{"compound": "Cs3KAu2As2", "space_group": "Pm", "method": "r²SCAN", "remark": "doubtful", "ε∞ (isotropic average)": 6.336, "mean long-wavelength refractive index": 2.517}
{"compound": "Li4TeS3", "space_group": "P1", "method": "r²SCAN", "ε∞ (isotropic average)": 5.559, "mean long-wavelength refractive index": 2.358}